Computed values

Crystal & Symmetry & System & Functional & Remark & Result \\
\hline
perovskite cesium calcium fluoride & - & +1.12% shear, axes [110] and [001] & GGA-PBEsol & - & static relative permittivity 9.6 \\
ordered Ga0.5Al0.5P & Pmc21, orthorhombic & +1.2% [001] uniaxial strain & GGA-PBEsol & - & cell volume per atom 20.4 A^3/atom \\
SnSi2O6 & C2, monoclinic & at 8 gigapascals & GLLB-SC & doubtful & harmonic average of the effective mass of holes over crystal directions 2.204 mₑ \\
ordered Ta0.5Nb0.5Co3 & P4/mmm, tetragonal & +2% [100] uniaxial strain & GGA-PBEsol & - & lattice constant c 7.126 Å; calculated density 11.22 g/cm^3; mean distance to the closest neighbouring atom 2.519 Å; shortest center-to-vertex distance in the Ta coordination polyhedron 2.522 Å; longest Ta–X distance (X = first-shell neighbor) 2.554 Å; average transverse strain -0.614 % \\
VZrHf2O8 & Cmmm, orthorhombic & (001) biaxial strain, ε = -2.4% & HSE & - & maximum spin magnetic moment on a single atom 0.988 μB \\
Nb2AgNaO6 & R3, rhombohedral & - & WC & - & calculated E_g (direct) 2.187 eV \\
Ru2NF2Cl & Pmmm, orthorhombic & - & SevenNet-0 (machine-learned potential) & doubtful: it relaxed to a cell whose proportions differ from the given one's by over 8% & cell volume per atom 14.3 A^3/atom \\
ScIn3 & Pm-3m & on the lattice of LaIn3 & CHGNet 0.3.0 (machine-learned potential) & - & G_VRH 2.65 GPa; isotropic Young's modulus in the Voigt–Reuss–Hill (VRH) scheme 7.63 GPa; elastic stiffness constant C11 25.89 GPa; elastic stiffness constant C12 17.76 GPa; elastic stiffness constant C44 1.98 GPa; polycrystalline Poisson's ratio ν (Hill average) 0.438 \\
In4Ga2PAs5 & C2 & - & GGA-PBEsol & - & shortest center-to-vertex distance in the As coordination polyhedron 2.484 Å; longest As–X distance (X = first-shell neighbor) 2.623 Å \\
Hf2ScNaO6 & I-42m, tetragonal & at 4 gigapascals & GGA-PBE & - & relative change in volume ΔV/V_0 -2.263 % \\
Mg4GeSiO8 & P3m1, trigonal & - & GGA-PBEsol & - & calculated density 3.602 g/cm^3; mean distance to the closest neighbouring atom 1.808 Å; cell parameter a 5.969 Å; lattice constant c 4.871 Å; average Mg-site bond length (6 nearest neighbors) 2.115 Å \\
Co7AgO8 & R-3m, rhombohedral & +1.5% [0001] uniaxial strain & GGA-PBE & - & magnetic moment 0.03 Bohr magnetons per atom \\
yttrium platinum bismuthide & F-43m, cubic & - & GGA-PBEsol & without LO-TO splitting & top zone-centre optical mode 164 cm^-1 \\
MnNa5O5 & C2/c, monoclinic & ↑↓↑↓ spin stacking of (001) planes & r²SCAN & - & maximum spin magnetic moment on a single atom 1.949 μB \\
Bi2Sb2Se3Te3 & Cm & +3% biaxial strain in the (001) plane & PET-MAD-S 1.6+D3(BJ) (machine-learned potential) & - & elastic strain energy 7.416 meV per atom; ⟨σ_∥⟩ (tension positive) 1.207 GPa \\
WTaSSe3 & Pm, monoclinic & +1.5% [100] uniaxial strain & r2SCAN+D3(BJ) & - & cell parameter a 5.887 Å; unit cell dimension b 3.329 Å; lattice constant c 12.82 Å; calculated density 8.380 g/cm^3; mean distance to the closest neighbouring atom 2.498 Å; shortest center-to-vertex distance in the W coordination polyhedron 2.428 Å \\